Ge (germanium) (space group Fd-3m), Al on Ge's site at the intrinsic stacking fault on (111), charge q = -1, vs. the same site in the bulk crystal / HSE06 on r2SCAN geometries (VASP) (remark: not checked against measurements) / site energy ΔE in a hexagonal (ABA) stacking environment, 0.4 Å from the central plane of the planar defect: 0.001 eV / site energy ΔE in a hexagonal (ABA) stacking environment, 2.9 Å from the central plane of the planar defect: -0.005 eV
SiC (silicon carbide) (space group P63mc), interstitial Li at the quadruple Shockley stacking fault (4,4) on (0001), polytype 4H, Zhdanov indices listed towards the silicon face, defect charge +1, with respect to its most favourable bulk site on whichever side of the polar fault is lower in energy / r2SCAN (VASP) (remark: not checked against measurements; uncertain by about 0.01 eV from the potential step across the fault) / site energy E_site for a position adjacent to 3 C and offset 0.2 Å from the middle of the fault toward the cation-polar face: 0.314 eV / defect site energy at a distance of 2.2 Å from the central plane of the fault in the anion-face direction (coordination: 4 C): 0.121 eV / defect site energy at a distance of 2.2 Å from the central plane of the fault in the cation-face direction (coordination: 4 Si, 6 C): 1.526 eV / site energy E_site for a position adjacent to 4 C and offset 2.8 Å from the middle of the fault toward the cation-polar face: 0.138 eV / relative defect energy ΔE at a site with 4 silicon and 6 carbon neighbours, 2.8 Å from the fault mid-plane on the anion-face side: 1.512 eV / defect site energy at a distance of 4.7 Å from the central plane of the fault in the cation-face direction (coordination: 4 Si, 6 C): 1.590 eV
GaAs (gallium arsenide) (space group F-43m), S on As's site at the antiphase boundary on (110), laterally shifted from the ideal geometry, q = +1, referenced to the corresponding bulk site / PBEsol on rescaled r2SCAN geometries (VASP) (remark: not checked against measurements; the reference site may not be converged) / E_site at d = 1.1 Å from the fault center (neighbors: 1 As, 3 Ga): 0.414 eV / relative energy of the site adjacent to 4 gallium atoms at a distance of 3.0 Å from the middle of the fault: -0.075 eV
GaP (gallium phosphide) (space group F-43m), Ti on Ga's site at the antiphase boundary on (110), laterally shifted from the ideal geometry, q = +1, referenced to the corresponding bulk site / PBEsol on rescaled r2SCAN geometries (VASP) (remark: not checked against measurements) / E_site at d = 0.9 Å from the fault center (neighbors: 3 P, 1 Ga): 0.648 eV / relative energy of the site adjacent to 4 phosphorus atoms at a distance of 2.9 Å from the middle of the fault: -0.072 eV